Computed values

r²SCAN gives polar orthorhombic (Pca21) ZrO2 with Ga on 9.38% of the cation sites and V on 9.38% of the cation sites (stress-free, one quasi-random Zr26Ga3V3O64 cell, single domain, axis 1 the long one and 3 along the polarization as counted from fluorite) (remark: not checked against measurements; the polar phase is strongly distorted) an e33 of -1.24 C m⁻², an e31 of -4.27 C m⁻², an e32 of -2.07 C m⁻², an e15 of -1.00 C m⁻² and an e24 of 0.74 C m⁻².
DD-r2SCAN gives B on N's site in BN (F-43m) (net spin 1 μB at charge +1 and 2 μB at charge 0) (remark: the spin is unsure; other motions may carry the capture; such barriers missed their lab check, and real ones can be far lower) a Marcus barrier height for hole trapping at the defect with charge 0 of 0.07 eV.
r²SCAN predicts that a Zn atom (with a share of the trapped electrons; neighbours O at 1.89, 1.97 and 2.18 Å; nearest metal Zn at 2.40 Å; 2.2 Å from the defect) at an O vacancy holding one H (charge -1; as H on metal; the missing O was bonded to 1 Ga and 3 Zn; nearest metals Zn at 1.6 Å, Zn at 2.2 Å, Zn at 2.2 Å, Ga at 2.3 Å and Zn at 3.3 Å) in a-GaZnO (Ga:Zn = 1:5) (remark: not checked against measurements; a learned potential made the glass; it may ionize in a larger cell; metals trap two of the electrons, and in HSE06 such forms are almost never as stable as charge +1; without the cell's charged background, about 0.2 eV higher per unit of positive charge; with the core hole its sign may differ) has an initial-state chemical shift of the Zn 1s binding energy from its mean in the defect-free film of 0.29 eV and a change in the atom's initial-state Zn 1s binding energy on introducing the defect of 0.89 eV.
r2SCAN + T-matrix and Boltzmann transport predicts that a Ba_Si center in diamond cubic Si (No. 227) (charge state +1, 1 unpaired electron, off-center Ba, free-carrier scattering neglected, defect concentration 1×10²⁰ cm⁻³) (remark: this method missed its lab check on dopants that give free carriers; leaves out scattering by the defect's spin or reorientation; rough, as an atom is too loosely held to be harmonic) has a phonon thermal conductivity at 300 K with the defect's mass mismatch but unchanged force constants of 70.3 W/(m·K) and a κ_L (300 K, defect IFC perturbation only) of 41.6 W/(m·K).
ωB97M-V/SMD//B3LYP-D4 with 12 explicit outer waters gives [Mn(C2H7NO)2(H2O)2]2+ (solvent: water) (octahedral, sextet, ligand bound by 2 alcohol OH and 2 amine N, protonated at coordinated alcohol O ×2; ligand, in any protonation state: ethanolamine) a total IAO charge of the explicit outer hydration shell of 0.42 e.
transition-state theory on r2SCAN+rVV10 predicts that the etch step *RuO3 + *Cl → RuO3Cl(g) (the Ru is an adatom, and takes Cl from the terrace) on Cl-covered Ru(10-10) (1.1 Cl atoms per nm² on the terrace) (0.92 nm² slab cell) (remark: not checked against measurements; r2SCAN+rVV10's magnetism here may be an artefact; the products lie above the transition state; the saddle may be that of another motion) has a log10(k [s⁻¹]) of the activated step at 25 °C of 3.7, a log10(k [s⁻¹]) of the activated step at 250 °C of 7.5 and a log10(k [s⁻¹]) of the activated step at 600 °C of 9.6.
PBEsol (partly with r2SCAN force constants) + T-matrix and Boltzmann transport gives a C_O center in β-Ga2O3 (threefold O site adjacent to two tetrahedral Ga, charge -1, 1 unpaired electron(s), free carriers not included as scatterers, 1e20 /cm³, mean over directions) (remark: the same calculation in r2SCAN missed its lab check on dopants that give free carriers; leaves out scattering by the defect's spin or reorientation) a phonon thermal conductivity at 300 K with the defect's mass mismatch but unchanged force constants of 16.9 W/(m·K).
ωB97M-V/SMD//B3LYP-D4 predicts that the aqueous oxidation of the Ge-Si bond of GeH(SiH3)(OH)-SiH3 (a cluster model of SiGe) by H2O2 with HCl (3 further explicit waters, etchant at 1 mol/L, its parts already together, multistep oxidation) (remark: this method missed its lab check; ωB97M-V's barriers for Ge and SiGe are far above those from measured etch rates) has a gas-phase electronic term ΔE‡_gas of the Gibbs energy of activation at 25 °C of 11.4 kJ/mol, an implicit-solvent correction to the activation free energy at 25 °C of 13.9 kJ/mol, a zero-point energy contribution to the Gibbs free energy of activation at 25 °C of 6.0 kJ/mol, a finite-temperature enthalpy correction to the Gibbs free energy barrier (without ZPVE) at 25 °C of -2.8 kJ/mol and an activation entropy term −TΔS‡ at 25 °C of 60.0 kJ/mol.
PBEsol on r2SCAN+rVV10 geometries gives (La, Al) co-substituted perovskite BaTiO3 (6 La on Ba sites and 6 Al on Ti sites per 8 formula units) (one quasi-random cell, stress-free, space group Ama2, pseudocubic axes a ≤ b ≤ c) (remark: not checked against measurements) an average a-axis dynamical effective charge of barium of 2.77 e, a bb component of the Born effective charge tensor averaged over Ba sites of 3.04 e, an average Born effective charge of Ba along the c axis of 3.04 e, an average a-axis dynamical effective charge of lanthanum of 4.44 e, a bb component of the Born effective charge tensor averaged over La sites of 4.35 e and an average Born effective charge of La along the c axis of 4.35 e.
r²SCAN predicts that the As_Si–F_C complex in 4H-SiC (No. 186) (4H polytype, charge 0, C1 symmetry, atom: the defect's F, with 2 Si as neighbours) has an Einstein frequency along the stiffest axis (all other atoms fixed) of 638 cm^-1, an Einstein wavenumber along the intermediate principal axis (all other atoms fixed) of 276 cm^-1 and a lowest vibrational wavenumber from the single-atom partial Hessian (all other atoms frozen) of 219 cm^-1.
r2SCAN ΔSCF on HSE06 geometries predicts that an O atom (bonded to 1 Al at 1.77 Å and 2 In at 2.02 to 2.15 Å; 3.1 Å from the defect's centre; 2.0 Å into the amorphous InGaZnO4 from the interface) at an O vacancy with added S (charge 0; 1.6 Å into the amorphous InGaZnO4 from the interface) in a stack of a-Al2O3/a-InGaZnO4 stack (remark: atoms' shifts narrowly missed their lab check; one small model of the interface) has an E_B − ⟨E_B⟩ for O 1s (average taken inside the amorphous InGaZnO4 without the defect) of -0.77 eV.
rev-vdW-DF2 gives the band of the antisymmetric Ir-C stretch of CH bonded to two C and Ir (mixed with the skeletal bend at CH bonded to two C and Ir; one mode per cell) at the reacting site after the step O-H* + Ir(MeCp)(chd) → O-Ir(chd)* + MeCpH (chd = 1,3-cyclohexadiene) on α-cristobalite SiO2(101) with 4.9 single silanols per nm² (1.6 nm² cell) (remark: such values missed their lab check in r2SCAN+rVV10; the product may have lower forms) a harmonic frequency of 453 cm^-1.
DD-r2SCAN predicts that a Mn_Zr center in baddeleyite (ZrO2) (spin magnetic moments of 1 and 2 μB in charge states +2 and +1, respectively) (remark: the spin is unsure; may be a broken-symmetry spin state; the host also self-traps holes; such barriers missed their lab check, and real ones can be far lower) has a classical activation energy for hole capture at charge +1, from the CC diagram of 0.00 eV and a Marcus barrier height for hole trapping at the defect with charge +1 of 0.00 eV.
r²SCAN predicts that an O atom (bonded to 2 In, 1 Ga and 1 Zn; to 2 In and 1 Ga without the defect; 3.01 Å from the defect) at an O vacancy holding one H (charge +1; as H on metal; the missing O was bonded to 1 In, 1 Ga and 1 Zn; nearest metals Ga at 1.8 Å, In at 2.1 Å, Zn at 2.3 Å, Ga at 3.1 Å and In at 3.7 Å) in amorphous phase of In-Ga-Zn-O with 3:2:1 cation stoichiometry (remark: not checked against measurements; a learned potential made the glass; without the cell's charged background, about 0.2 eV higher per unit of positive charge; with the core hole its sign may differ) has an initial-state chemical shift of the O 1s binding energy from its mean in the defect-free film of 0.03 eV and a change in the atom's initial-state O 1s binding energy on introducing the defect of 0.21 eV.
r²SCAN predicts that an O atom (bonded to 1 In, 1 Ga and 2 Zn; to 1 In, 1 Ga and 1 Zn without the defect; 3.91 Å from the defect) at an O vacancy holding two H (charge 0; as two H on metals; the missing O was bonded to 2 Ga and 1 Zn; nearest metals Ga at 1.7 Å, Zn at 2.6 Å, Ga at 2.6 Å, Ga at 3.1 Å and Ga at 3.1 Å) in amorphous phase of In-Ga-Zn-O with 1:2:1 cation stoichiometry (remark: such values missed their lab check; a learned potential made the glass; includes a lasting rearrangement of the glass) has an electric quadrupole coupling constant C_Q of the O-17 nucleus of 4.45 MHz and a η_Q of 0.51.
r2SCAN+rVV10 on rescaled r2SCAN geometries gives a P_i center in hafnium nitride HfN (No. 225) (ground-state configuration, P kicks out N and occupies its site, 1 N neighbours, host N off lattice sites, μ_P from P2(g)) (remark: not checked against measurements; the small cell strains the interstitial, raising its energy) a heat of solution without zero-point correction of 5.16 eV and an impurity solution energy after r2SCAN zero-point correction of 5.23 eV.
RPBE//rev-vdW-DF2 gives the reaction Sc(acac)3* → Sc(acac)2* + acac* on Al/Sc-terminated Al3Sc(111) precovered with 6.9 H per nm² (2.03 nm² cell, acac: acetylacetonate) (remark: the search may have missed a lower arrangement of the layer; DFT didn't follow the whole path; the reactant is unbound in this method, so this means little) an intrinsic activation energy of the surface step, from the adsorbed reactant of 0.74 eV.
HSE06 on r2SCAN geometries predicts that MgZnO2 in space group Pmc2₁ doped to 2.6×10²¹ cm⁻³ with Al on the Mg sublattice (12.5% of sites) (non-SOC calculation, ordered alloy host at its undoped r2SCAN lattice constants, periodic neutral impurity array) (remark: not checked against measurements) has a doped-to-undoped band velocity ratio at the Fermi surface, corrected for supercell band folding of 1.05, a retained spectral weight (unfolded band, Fermi surface) of 98 %, an Al band character at E_F of 1.7 % and a projection of the pristine host band onto the atom the dopant replaces, at the Fermi surface of 1.1 %.
ωB97M-V/C-PCM//B3LYP-D4 gives the aqueous cleavage of the Si-C bond of SiF3-CH2Cl (a cluster model of a low-k film, as made or after a plasma) by water (extra explicit H2O: 3, medium: pure water, mechanism: associative) (remark: this method missed its lab check) a Gibbs free energy at 25 °C of adduct intermediate Int1 referenced to the infinitely separated reactants of 17.9 kJ/mol, a ΔG of the second intermediate vs. separated reactants (adduct, 25 °C) of 26.2 kJ/mol, a Gibbs free energy of TS3 relative to separated reactants, Si-C cleavage with H transfer, at 25 °C of 140.3 kJ/mol and a product-complex free energy at 25 °C, referenced to the free reactants of -83.9 kJ/mol.
rev-vdW-DF2 predicts that the reaction Zr(N(CH3)2)3(Cp)* → Zr(CH3NCH2)(N(CH3)2)2(Cp)* + H* on Al-terminated D023-ZrAl3(110) (remark: this method missed its lab check) has an intrinsic activation energy of the surface step, from the adsorbed reactant of 0.68 eV and an E_TS − E(gas-phase reactant) of -0.96 eV.
PBEsol on r2SCAN geometries gives vacancy-mediated Pd diffusion in ruthenium silicide RuSi (No. 221) (Si-site species + V_Si pair, chemical-potential range cut off by elemental precipitation or spontaneous vacancies, stability against other compounds not imposed) (remark: the same calculation in r2SCAN missed its lab check; may not be converged with the cell's size; diffusion in real samples may be far faster) an activation energy of diffusion with equilibrium vacancies, Ru-rich of 3.35 eV and an activation energy of diffusion with equilibrium vacancies, Si-rich of 4.27 eV.
r2SCAN with HSE06 band edges gives a Pd_Al center in ordered In0.25Al0.75As (No. 215) (alloy with an ordered atomic arrangement) (remark: may be too deep; such peaks were too low in GaN) a luminescence band maximum for radiative capture of an electron by the defect with charge 0 of 1.05 eV.
r2SCAN with half a core hole gives the O atom (of those within 4 Å) whose 1s level changes most at an O vacancy (charge +2) in amorphous phase of In-Ga-Zn-O with 2:1:3 cation stoichiometry (remark: such values missed their lab check; a learned potential made the glass; some sites include a lasting rearrangement of the glass) a photon energy at which the O K-edge absorption cross-section rises to 0.25 Mb (mean of 30 sites, 1 eV broadening, calibrated on the experimental ZnO peak) of 531.50 eV, an O K-edge onset (σ = 0.25 Mb, 1 eV broadening, calibrated to expt. ZnO peak, min. of 30 sites) of 530.84 eV, an onset energy E_onset of the O K absorption edge at 0.25 Mb (largest of 30 site values, 1 eV broadening, calibrated against the measured ZnO peak) of 532.65 eV, a standard deviation (1σ) of the O K-edge absorption onset over 30 sites of 0.47 eV, a site-averaged oxygen K-edge X-ray absorption onset for the 3 atoms bound to 3 indium and 1 zinc (taken at 0.25 Mb after 1 eV broadening and calibration to the experimental peak of ZnO) of 531.32 eV and an onset energy E_onset of the O K absorption edge at 0.25 Mb (average of the 5 sites with a first coordination shell of 1 In, 1 Ga and 2 Zn, 1 eV broadening, calibrated against the measured ZnO peak) of 531.69 eV.
r2SCAN+rVV10 predicts that the reaction PH3(g) → PH2* + H* (dissociative adsorption; PH2 goes to the In atom and H to the As atom) at two bonded surface atoms (bare In and bare As) on clean (110) surface of InAs (in-plane supercell area 1.57 nm²) (remark: this method missed its lab check on barriers) has a barrier height referenced to the adsorbed state of 1.38 eV, an apparent activation energy (TS relative to the separated reactants) of 0.68 eV and an activation energy of the reverse reaction of 1.15 eV.
rev-vdW-DF2 gives Ir(CH2CHCH2)(CO)3* dissociation to Ir(CH2CHCH2)(CO)2* + CO* on CO-precovered Ir(111) (5.6 CO nm⁻²) (slab cell with a surface area of 1.61 nm²) (remark: the barrier may be far too high, as the path may not begin at the reactant's lowest pose) an Ir–C distance in the transition state, breaking bond of 2.69 Å, a ν‡ (magnitude of the imaginary frequency, fixed slab) of 90 cm^-1, a transition-state net Bader charge of the adsorbate of -0.32 e and a ZPE difference between transition state and initial state of -0.07 eV.
HSE06 gives interstitial O atom in the vicinity of the a-SiO2/a-InGaZnO4 interface (a-InGaZnO4, distance to interface 1: 5.7 Å, bonded neighbors at q = +2: 1 In, 1 O, 1 Zn, at q = -2: 2 Ga, 1 In, 1 Zn) (remark: one site in one model; the glass itself may hold the carrier; includes a wider rearrangement of the stack; the defect moves or rebonds away from this site; not converged with the cell's size; its depth differs with its charge; this method missed its lab check; includes rebonding) a mass-weighted structural difference between the equilibrium geometries in charge states 0 and -2 of 24.0 amu^½ Å.
r²SCAN predicts that an O atom (bonded to 2 In and 1 Ga; 2.91 Å from the defect) at an O vacancy holding two H (charge +2; as one H on metal and a hydroxyl; the missing O was bonded to 2 In and 1 Ga; nearest metals Ga at 1.9 Å, In at 2.7 Å, Ga at 3.0 Å, Ga at 3.2 Å and In at 3.4 Å) in a-InGaO (In:Ga = 1:2) (remark: such values missed their lab check; a learned potential made the glass) has an electric quadrupole coupling constant C_Q of the O-17 nucleus of 5.92 MHz and a η_Q of 0.27.
DD-PBE0 on HSE06 geometries predicts that a Mo_Ge center in tetragonal GeO2 (charge +1, spin 1/2, about D2h symmetry, nucleus: O with 3 Ge at 1.85 to 1.92 Å, 4.5 Å from the atom with the most spin, mean of 4 alike) has a ¹⁷O isotropic hyperfine coupling constant of -0.58 MHz, an anisotropic ¹⁷O hyperfine coupling constant b (A∥ = a + 2b) of -0.40 MHz, an electric quadrupole interaction constant eQV_zz/h of O-17 of 7.91 MHz and a Voronoi spin population of the atom of 0.002 electrons.
r²SCAN gives an O atom (bonded to 3 Ga and 1 Zn; to 3 Ga without the defect; 3.78 Å from the defect) at interstitial H (charge -1; as a hydroxyl; nearest metals Ga at 2.4 Å, Ga at 2.6 Å, Ga at 2.7 Å, Zn at 3.0 Å and Ga at 3.2 Å) in a-GaZnO (Ga:Zn = 5:1) (remark: such values missed their lab check; a learned potential made the glass; metals trap two of the electrons) an electric quadrupole coupling constant C_Q of the O-17 nucleus of 4.66 MHz and a η_Q of 0.30.
binary-encounter-Bethe (BEB) theory on G0W0 levels//ωB97X-D3(BJ) predicts that gaseous ZnCl(iPr-amd) (name: chloro(N,N'-diisopropylacetamidinato)zinc) (remark: not checked against measurements) has an energy of the electron-impact ionisation cross-section maximum of 78 eV.
HSE06 predicts that a W_In center in indium gallium zinc oxide InGaZnO4 (No. 10) (Ga and Zn ordered in rows, charge +2, spin 1/2, on the In site with 6 O at a mean 2.19 Å, about Ci symmetry, nucleus: In with 6 O at 2.13 to 2.30 Å, 3.34 Å from the atom with the most spin, mean of 2 alike) (remark: sensitive to the k-mesh; the isotropic part lacks core polarization) has an isotropic hyperfine coupling constant a_iso for ¹¹⁵In of 39.8 MHz and a ¹¹⁵In anisotropic HF coupling A_aniso (A∥ = A_iso + 2A_aniso) of 0.63 MHz.
r2SCAN + T-matrix and Boltzmann transport gives an Au_Al center in wurtzite AlN (defect conc. 1E20/cm³, zero charge, 2 unpaired e⁻, temp. 300 K, relaxation-time approx.) (remark: this method missed its lab check; leaves out scattering by the defect's spin or reorientation; rough, as its electronic state depends on the k-points) a 50% accumulation frequency of the lattice thermal conductivity of 7.3 THz and a MFP below which phonons contribute 50% of the lattice thermal conductivity of 40 nm.